Simulation summary

Formula; Symmetry; System; Method; Density of electronic states g(E) within roughly 0.2 eV on either side of the Fermi level [states/eV per atom]
Nb2Se(1 0 0) surface; C2/m, No. 12; 20.8 Å slab; vdW-DF-cx; 0.578